r2SCAN on HSE06 geometries gives a Tc substitutional on Al (Tc_Al) in sapphire (aluminum oxide) (charge +2, spin 1, about C1 symmetry, nucleus: O with 3 Al at 1.91 to 2.07 Å and 1 Tc at 1.99 Å, 1.99 Å from the atom with the most spin) a ¹⁷O quadrupole coupling constant of 3.12 MHz and an integrated spin magnetization in the atom's Voronoi volume of 0.041 electrons.